Computed values

At the r²SCAN+rVV10 with HSE06 band edges level, the SnO2(100)–Pt(111) interface shows an electron barrier of 0.495 eV. According to r²SCAN+rVV10, ZrN(100) deposited on cubic C(111), fit 3 has a shortest distance across of 2.30 Å. According to r²SCAN+rVV10, AlAs(110) deposited on tetragonal HfO2(100), fit 2 has a work of separation of 1.08 J/m², a shortest distance across of 1.71 Å and an interface dipole of 2.50 eV. At the r²SCAN+rVV10 level, Pbca HfO2(001) on P213 RuGe(100) shows a work of separation of 1.34 J/m², a shortest distance across of 1.92 Å and an interface dipole of 0.264 eV. At the r²SCAN+rVV10 with HSE06 band edges level, F-43m BP(110) on P63/m Si3N4(10-10) shows a valence offset (film less substrate) of 1.31 eV and a conduction offset (film less substrate) of -2.53 eV. At the r²SCAN+rVV10 level, Fm-3m ZrN(100) on Immm K2PtS2(013), fit 2 (remark: this method failed a lab check: work of separation) shows a work of separation of 0.901 J/m². According to r²SCAN+rVV10, a BiITe/PtSe2 van der Waals heterostructure has a binding energy of 13.3 meV/Å², a spacing of 3.52 Å and an interface dipole of -0.110 eV. According to r²SCAN+rVV10, Ru(10-10) deposited on SrTiN2(001) has a shortest distance across of 2.02 Å and an interface dipole of 3.32 eV. At the r²SCAN+rVV10 level, TiSi(001) deposited on MgSe2(110) shows a shortest distance across of 2.35 Å and an interface dipole of -0.628 eV. At the r²SCAN+rVV10 with HSE06 band edges level, the Sr3P2O8(01-12)/ScNiBi(110) interface shows a valence offset (film less substrate) of -4.61 eV and a conduction offset (film less substrate) of 2.72 eV. At the r2SCAN meta-GGA level, Cd on CdTe(110) shows an interface energy of 0.539 J/m². At the r²SCAN+rVV10 level, P212121 BaSiO3(001) on F-43m ZnS(110) shows a work of separation of 0.873 J/m², a shortest distance across of 2.01 Å and an interface dipole of -2.33 eV.